Formula, Space group, Case, Method, Remark, Result
La6CSb2, -, "film, in (111) orientation,, ≈12-Å-thick layer with the outermost La substituted by Gd, indices in the ordered crystal's lattice basis", HSE12s, -, workfunction 3.35 eV
Sc4CoRh5Sn4, Pm, -, r2SCAN, -, DOS within ~0.4 eV of EF 0.440 states/eV per atom; ΔH_mix relative to Sc2Rh3Sn2 (R3m) and Sc2Co3Sn2 (R3m) 6.461 meV per atom
BaPd3Ga4, P4/mmm, -, LDA, -, DOS within ~0.4 eV of EF 0.454 states/eV per atom; G_VRH 19.38 GPa; Hill Young's modulus EH 54.42 GPa; elastic tensor component C11 144.1 GPa; elastic tensor component C12 52.53 GPa; elastic tensor component C13 82.23 GPa
CdSb2, I4_122, "silicon-for-antimony substitution, 1-in-16 replacement", HSE06, -, calculated maximum gap around the Fermi energy 0.425 eV; calculated energy gap between occupied and unoccupied states 0.000 eV
PtCu3, Pm-3m, "calcium-for-platinum substitution, 1-in-8 replacement", PBEsol, -, DOS within ~0.4 eV of EF 0.380 states/eV per atom
NbMoPt2Al4, Pmm2, "neutral niobium-on-molybdenum antisite, 32-atom host supercell", r2SCAN, doubtful: a reported test of magnetic order or of stability may not show what is said of it, DOS within ~0.4 eV of EF 0.531 states/eV per atom
Ti3In (111) surface, Pm-3m, d_slab = 9.5 Å, HSE03, doubtful: it includes the strain energy of another functional's geometry, E_surf 1.76 J m-2
Pb2CoWO6, C2/m, "V substituting for W, 1 in 4", r2SCAN, not the ground state, lattice parameter along the a axis 9.696 angstrom; length of lattice vector b 5.581 angstrom; unit-cell parameter c 5.634 angstrom; mean distance between the dopant and its 6 nearest neighbours 1.898 angstrom; change in cell volume per atom -2.083 %
NbRu2Al, Fm-3m, "Ag substituting for Nb, 1 in 8", PET-MAD-S 1.6 (machine-learned potential), -, substitution energy 2.77 eV
NiAgCu5, R3m, -, WC, doubtful: it includes the strain energy of another functional's geometry, heat of formation 0.11 eV atom⁻¹
CaFeC, P4/nmm, -, optB86b-vdW, -, DOS within ~0.2 eV of EF 0.585 states/eV per atom
Y2ScIn3Se6 (010) surface, C2/m, d_slab = 18.0 Å, PET-OMat-S (machine-learned potential), -, E_surf 0.54 J m-2
YZrGe (100) surface, I4/mmm, d_slab = 8.2 Å, HSE12s, doubtful: it includes the strain energy of another functional's geometry, E_surf 1.53 J m-2
Cr2ZnC (11-20) surface, R-3m, d_slab = 8.4 Å, r2SCAN, -, net spin moment 1.10 μB per atom
TiNbWN3, P-6, "neutral tungsten-on-titanium antisite, 36-atom host supercell", PBEsol, -, DOS within ~0.4 eV of EF 0.153 states/eV per atom
MgAu6Zn5, C2/m, "neutral zinc vacancy defect (site 3 of 3), 24-atom supercell, referenced to the pure elements", r2SCAN, -, E_form 0.63 eV
Rh6BSn4, P63/mmc, -, HSE06, -, DOS within ~0.4 eV of EF 0.176 states/eV per atom
MgRuCo2C, P4/mmm, -, PBEsol, -, lattice parameter along the a axis 3.773 angstrom; unit-cell parameter c 3.976 angstrom; mass density 7.490 g/cm³; mean nearest-neighbour (NN) spacing 2.063 angstrom; mean separation ⟨d⟩ between magnesium and its 12 closest neighbors 2.716 angstrom
Ca2NiTe4O10Cl2, P-1, "antimony-for-tellurium substitution (4-fold site), 1-in-8 replacement", r2SCAN, doubtful: the cell isn't fully relaxed, substitution energy 0.09 eV
FeRhNi2, P4/mmm, -, r²SCAN-L, doubtful: it includes the strain energy of another functional's geometry, heat of formation -0.06 eV atom⁻¹
BaZnIn4, Cmcm, -, HSE06, doubtful: it includes the strain energy of another functional's geometry, heat of formation -0.31 eV atom⁻¹
MgCd3STe3, R3m, -, PET-OMat-S (machine-learned potential), -, elastic tensor component C44 11.52 GPa; VRH Poisson's ratio 0.338; longitudinal wave velocity of the polycrystalline aggregate 3.372 km s⁻¹; polycrystalline transverse sound velocity 1.667 km s⁻¹; θD from the mean sound velocity 173.3 K
Sc6As3SeS2, C2/m, "neutral Sc vacancy (next to 3 As, 2 S and 1 Se), 36-atom cell, from the pure elements", HSE06, doubtful: it includes the strain energy of another functional's geometry, E_form 2.04 eV
ScCo4Zn, F-43m, "neutral Co-on-Sc antisite, 24-atom cell, from the pure elements", r2SCAN, -, E_form 2.04 eV